Simulation summary

Crystal; Symmetry; Functional; Compression modulus [GPa]
CsPt2Al2; R-3m, No. 166; r2SCAN+rVV10; 43